With an optimally tuned hybrid with spin-orbit coupling, we obtain for tin(IV) pyrophosphate (P63/m, No. 176) a calculated bandgap of 8.42 eV.